Computed values

gas-phase ion-pair formation e⁻ + SiH2(tBu) → SiH2⁻ + tBu⁺ + e⁻ by ωB97M-V//ωB97X-D3(BJ) (remark: not checked against measurements) => Eth (thermochemical, 0 K) 7.86 eV
gaseous FeCpEt(CO), name: carbonyl(cyclopentadienyl)(ethyl)iron by r²SCAN-D4//ωB97X-D3(BJ) (remark: not checked against measurements) => VDE of the rearranged anion 1.31 eV
fluorine-passivated α-Al2O3(0001) with 15.3 fluorine atoms per nm², reaction Al* + F* + iPrOH(g) → Al(OiPr)* + HF(g) at a top Al atom (originally bonded to 3 O and 3 F), lateral cell area of 1.37 nm² by r²SCAN+rVV10 (remark: not checked against measurements) => reaction energy for uptake of the ligand 0.27 eV
amorphous SiO2 surface with 4.1 OH groups per nm², band of the bend of OH bonded to Si (mixed with the motion of the slab's own bonds; antisymmetric Si-O stretch of OH bonded to Si; the 2nd highest in wavenumber of 4 such; 2 modes per cell), lateral cell size 1.5 nm² by r²SCAN+rVV10 (remark: such values missed their lab check in r2SCAN+rVV10; one small patch, and a learned potential made the glass) => intensity-weighted band center in the harmonic approximation 1051 cm-1, harmonic wavenumber ν̃ of the deuterated analogue (D instead of H) 1010 cm-1
otherwise clean Si(001)-(2×1) with one subsurface Ge atom directly below the reaction site, reaction Cl* + H* → HCl(g) (recombinative desorption) at the two atoms of one dimer (Si-Cl and Si-H), 2.36 nm² slab cell by HSE06-D3(BJ)//r²SCAN+rVV10 (remark: not checked against measurements) => ΔE to the non-interacting products (reaction energy) 2.85 eV, energy of reaction to the adsorbed products (desorption not included) 2.78 eV, desorption energy of the gaseous product 0.07 eV
amorphous Si3N4 with surface densities of 4.3 NH2 and 4.3 NH per nm², reaction [C4H7O2]* + Mo(CO)6 → [C4H7O2]Mo(CO)5* + CO at a full inhibitor layer of butanoic acid (bound by nPrCOOH + NH2* → C4H7O2* + NH3; 4.3 per nm²), less one molecule per cell,, lateral cell area: 1.16 nm² by ωB97M-V//r²SCAN+rVV10 (remark: not checked against measurements; its edge-sharing tetrahedra may be unusually reactive; one patch of a glass that a learned potential made; the slab has a lower form) => TS energy relative to separated reactants 0.65 eV, activation energy Ea referenced to the adsorbed state 1.34 eV, energy change of reaction from isolated reactants to adsorbed products 0.21 eV, reaction energy from the separated reactants to the separated products 0.33 eV
monoclinic ZrO2, S dopant on an O site, 3-coordinate O site, mean O–Zr bond length 2.09 Å, spin-only moments 0 μB (charge +4) and 1 μB (charge +3) by HSE06 (remark: it has rearranged away from the named sites; one charge is never the lowest (negative U)) => transition level ε(3+/4+) measured from the VBM 2.36 eV, transition level ε(3+/4+) measured down from the CBM 2.93 eV
c-Si, Fe substitutional, charge +1, spin 3/2, about Cs symmetry, nucleus: Si with 4 Si at 2.35 to 2.38 Å, 3.92 Å from the atom with the most spin by r²SCAN on HSE06 geometries (remark: not fully relaxed; another electronic state than HSE06's; may be spin-contaminated; sensitive to the k-mesh) => spin density integrated over the atom's Voronoi cell 0.015 electrons